Calculated properties

NpMnCl5 (C2/c, no. 15) by r2SCAN+U+rVV10 shifted to the HSE06 gap -> refractive index at long wavelengths 1.71, electronic permittivity 2.92, refractive index at 589 nm 1.74, birefringence at long wavelengths 0.040, birefringence at 589 nm 0.051, Abbe number 32
TaMnSr2O6 (C2/m, no. 12) by r2SCAN+U shifted to the HSE06 gap -> refractive index at long wavelengths 2.13, electronic permittivity 4.55, refractive index at 589 nm 2.25, birefringence at long wavelengths 0.040, birefringence at 589 nm 0.090, onset of direct absorption at 1 per μm 2.60 eV
V3AlO6 (C2, no. 5) by r2SCAN+U shifted to the HSE06 gap -> refractive index at long wavelengths 2.23, electronic permittivity 4.96, refractive index at 589 nm 2.17, birefringence at long wavelengths 0.150, birefringence at 589 nm 0.621, onset of direct absorption at 1 per μm 1.89 eV
IrAlScO6 (P-31c, no. 163) by r2SCAN shifted to the HSE06 gap -> refractive index at long wavelengths 2.76, electronic permittivity 7.60, refractive index at 589 nm 3.63, birefringence at long wavelengths 0.199, birefringence at 589 nm 0.726, onset of direct absorption at 1 per μm 1.79 eV
InLiAs (P-3m1, no. 164) by r2SCAN shifted to the HSE06 gap -> refractive index at long wavelengths 3.32, electronic permittivity 11.0, refractive index at 589 nm 3.83, birefringence at long wavelengths 0.274, birefringence at 589 nm 0.072, onset of direct absorption at 1 per μm 0.70 eV
ZnCr2VO6 (P1) by r2SCAN+U shifted to the HSE06 gap -> refractive index at long wavelengths 2.30, electronic permittivity 5.28, refractive index at 589 nm 2.41, birefringence at long wavelengths 0.119, birefringence at 589 nm 0.143, onset of direct absorption at 1 per μm 2.64 eV
RuAgO3 (R-3, no. 148) by r2SCAN shifted to the HSE06 gap -> refractive index at long wavelengths 3.24, electronic permittivity 10.5, refractive index at 589 nm 3.94, birefringence at long wavelengths 0.392, birefringence at 589 nm 0.729, onset of direct absorption at 1 per μm 1.62 eV
Np3YRb4O12 (Im-3m, no. 229) by r2SCAN shifted to the HSE06 gap -> refractive index at long wavelengths 2.04, electronic permittivity 4.15, refractive index at 589 nm 2.11, Abbe number 15, onset of direct absorption at 1 per μm 2.90 eV, calculated onset above band gap 0.13 eV
ErCo(CN)6·4H2O (Cmcm, no. 63) by r2SCAN+rVV10 shifted to the HSE06 gap -> refractive index at long wavelengths 1.64, electronic permittivity 2.70, refractive index at 589 nm 1.66, birefringence at long wavelengths 0.007, birefringence at 589 nm 0.009, Abbe number 52
Th2N2S (P-3m1, no. 164) by r2SCAN shifted to the HSE06 gap -> refractive index at long wavelengths 2.59, electronic permittivity 6.72, refractive index at 589 nm 2.72, birefringence at long wavelengths 0.013, birefringence at 589 nm 0.017, onset of direct absorption at 1 per μm 3.49 eV
Ag2SrTeSe (P3m1, no. 156) by r2SCAN+rVV10 shifted to the HSE06 gap -> refractive index at long wavelengths 2.70, electronic permittivity 7.29, refractive index at 589 nm 2.90, birefringence at long wavelengths 0.044, birefringence at 589 nm 0.045, onset of direct absorption at 1 per μm 1.32 eV
K2MoI4O14 (C2/c) by r2SCAN shifted to the HSE06 gap -> refractive index at long wavelengths 1.98, electronic permittivity 3.92, refractive index at 589 nm 2.04, birefringence at long wavelengths 0.136, birefringence at 589 nm 0.152, Abbe number 23